Crystal  Symmetry  System  Functional  Remark  Result
monoclinic PdCo7Si2Ge2  #6  neutral missing cobalt atom (site 7 of 7), 24-atom supercell  DFT (r2SCAN)  -  average nearest-neighbor outward relaxation at the defect site 0.001 Å; largest host-atom relaxation distance 0.194 Å
tetragonal intermetallic CoAl4  #139  neutral aluminum-on-cobalt antisite defect, 25-atom supercell  DFT (r2SCAN)  -  average nearest-neighbor outward relaxation at the defect site 0.065 Å; largest host-atom relaxation distance 0.135 Å
tetragonal intermetallic Sc4Rh5In  #123  neutral missing rhodium atom (next to 6 Rh and 8 Sc), 40-atom supercell  DFT (r2SCAN)  -  average nearest-neighbor outward relaxation at the defect site 0.000 Å; largest host-atom relaxation distance 0.049 Å
tetragonal B4P2AsSb  #115  neutral missing arsenic atom, 32-atom supercell  DFT (r2SCAN)  -  average nearest-neighbor outward relaxation at the defect site 0.251 Å; largest host-atom relaxation distance 0.253 Å
monoclinic intermetallic AuCu6Sn5  #6  neutral tin-on-copper antisite defect (next to 1 Au, 2 Cu and 5 Sn), 24-atom supercell  DFT (r2SCAN)  -  average nearest-neighbor outward relaxation at the defect site 0.192 Å; largest host-atom relaxation distance 0.467 Å
trigonal K2BaMnV2O8  #164  neutral missing potassium atom, 28-atom supercell  hybrid DFT (HSE06)  doubtful: the result may have an error that comes from the set-up or the analysis  average nearest-neighbor outward relaxation at the defect site 0.086 Å
tetragonal intermetallic Ti3Mo2Co  #123  neutral titanium-on-cobalt antisite defect, 24-atom supercell  DFT (r2SCAN)  doubtful  average nearest-neighbor outward relaxation at the defect site 0.064 Å; largest host-atom relaxation distance 0.091 Å
orthorhombic ScInN2 (scandium indium nitride)  #47  neutral missing nitrogen atom (next to 6 Sc), 24-atom supercell  DFT (r2SCAN)  -  average nearest-neighbor outward relaxation at the defect site 0.089 Å; largest host-atom relaxation distance 0.098 Å
trigonal Nb4MoCN4  #156  neutral nitrogen-on-carbon antisite defect, 40-atom supercell  DFT (r2SCAN)  -  average nearest-neighbor outward relaxation at the defect site 0.000 Å; largest host-atom relaxation distance 0.012 Å
monoclinic Na2AcYS4 (sodium actinium yttrium sulfide)  #10  neutral missing actinium atom, 32-atom supercell  DFT (r2SCAN)  -  average nearest-neighbor outward relaxation at the defect site -0.022 Å; largest host-atom relaxation distance 0.196 Å
orthorhombic TaW3Se8 (tantalum tungsten selenide)  #44  neutral tungsten-on-selenium antisite defect (site 1 of 4), 24-atom supercell  r2SCAN+D3(BJ)  -  average nearest-neighbor outward relaxation at the defect site -0.058 Å; largest host-atom relaxation distance 0.076 Å
tetragonal In4GeS3  #139  neutral missing indium atom (next to 2 Ge and 4 S), 32-atom supercell  DFT (r2SCAN)  -  average nearest-neighbor outward relaxation at the defect site 0.063 Å; largest host-atom relaxation distance 0.190 Å
VW3CN3  P3m1  neutral W vacancy (site 1 of 3), 32-atom cell  DFT (r2SCAN)  -  average nearest-neighbor outward relaxation at the defect site 0.055 Å; largest host-atom relaxation distance 0.101 Å
rhombohedral Zn7S2Te5  #160  neutral missing sulfur atom (site 2 of 2), 42-atom supercell  hybrid DFT (HSE06)  -  average nearest-neighbor outward relaxation at the defect site -0.080 Å; largest host-atom relaxation distance 0.812 Å
Ca3Cu7Zn2  C2/m  neutral Cu vacancy (6-fold site), 36-atom cell  DFT (r2SCAN)  -  average nearest-neighbor outward relaxation at the defect site 0.066 Å; largest host-atom relaxation distance 0.084 Å
tetragonal intermetallic TiTa2Mo3  #123  neutral missing molybdenum atom (next to 8 Ta), 24-atom supercell  DFT (r2SCAN)  -  average nearest-neighbor outward relaxation at the defect site -0.011 Å; largest host-atom relaxation distance 0.030 Å
triclinic NiBiAsO5  #2  neutral nickel-on-arsenic antisite defect, 32-atom supercell  DFT (r2SCAN)  -  average nearest-neighbor outward relaxation at the defect site 0.114 Å; largest host-atom relaxation distance 0.242 Å
monoclinic Zn3AsBr2I  #6  neutral bromine-on-arsenic antisite defect, 28-atom supercell  DFT (PBEsol)  -  average nearest-neighbor outward relaxation at the defect site 0.430 Å; largest host-atom relaxation distance 0.911 Å
Pd2AuSnSb  P3m1  neutral Au-on-Sb antisite, 30-atom cell  DFT (r2SCAN)  -  average nearest-neighbor outward relaxation at the defect site 0.021 Å; largest host-atom relaxation distance 0.167 Å
Cd3HgZn2Te6  Pm  neutral Te vacancy (next to 2 Cd, 1 Hg and 1 Zn), 24-atom cell  DFT (r2SCAN)  -  average nearest-neighbor outward relaxation at the defect site -0.242 Å; largest host-atom relaxation distance 2.030 Å
tetragonal K2PdF4 (potassium tetrafluoropalladate(II))  #123  neutral missing potassium atom, 28-atom supercell  DFT (r2SCAN)  -  average nearest-neighbor outward relaxation at the defect site 0.134 Å; largest host-atom relaxation distance 0.227 Å
tetragonal intermetallic MnIrPt2  #123  neutral manganese-on-iridium antisite defect, 32-atom supercell  DFT (r2SCAN)  -  average nearest-neighbor outward relaxation at the defect site 0.006 Å; largest host-atom relaxation distance 0.070 Å
monoclinic La4GeAsS2  #10  neutral germanium-on-sulfur antisite defect (site 1 of 2), 32-atom supercell  DFT (r2SCAN)  -  average nearest-neighbor outward relaxation at the defect site 0.000 Å; largest host-atom relaxation distance 0.038 Å
orthorhombic intermetallic Au5Ag6Cu  #71  neutral missing gold atom (site 2 of 3), 36-atom supercell  DFT (r2SCAN)  -  average nearest-neighbor outward relaxation at the defect site -0.041 Å; largest host-atom relaxation distance 0.066 Å
trigonal GaAl2P3 (gallium aluminum phosphide)  #156  neutral missing phosphorus atom (next to 1 Al and 3 Ga), 24-atom supercell  DFT (r2SCAN)  -  average nearest-neighbor outward relaxation at the defect site -0.121 Å; largest host-atom relaxation distance 0.281 Å
tetragonal intermetallic YScRhPt  #99  neutral scandium-on-yttrium antisite defect, 32-atom supercell  DFT (r2SCAN)  -  average nearest-neighbor outward relaxation at the defect site -0.051 Å; largest host-atom relaxation distance 0.081 Å
monoclinic SnGe10Si  #8  neutral missing germanium atom (site 4 of 10), 36-atom supercell  DFT (r2SCAN)  -  average nearest-neighbor outward relaxation at the defect site -0.154 Å; largest host-atom relaxation distance 0.248 Å
tetragonal intermetallic HfRh2Co  #123  neutral rhodium-on-hafnium antisite defect, 32-atom supercell  DFT (r2SCAN)  -  average nearest-neighbor outward relaxation at the defect site -0.057 Å; largest host-atom relaxation distance 0.108 Å
tetragonal intermetallic SrPtGa6  #123  neutral platinum-on-gallium antisite defect (5-fold site), 32-atom supercell  DFT (r2SCAN)  -  average nearest-neighbor outward relaxation at the defect site -0.063 Å; largest host-atom relaxation distance 0.068 Å
monoclinic intermetallic Mg5In2Ga  #12  neutral missing magnesium atom (next to 4 Ga and 8 Mg), 32-atom supercell  DFT (r2SCAN)  -  average nearest-neighbor outward relaxation at the defect site -0.053 Å; largest host-atom relaxation distance 0.170 Å
hexagonal VNbO4 (vanadium niobium oxide)  #187  neutral niobium-on-vanadium antisite defect, 24-atom supercell  rVV10  -  average nearest-neighbor outward relaxation at the defect site 0.056 Å; largest host-atom relaxation distance 0.056 Å
tetragonal K2Na2SSe  #99  neutral missing selenium atom, 48-atom supercell  hybrid DFT (HSE06)  -  average nearest-neighbor outward relaxation at the defect site 0.031 Å; largest host-atom relaxation distance 0.123 Å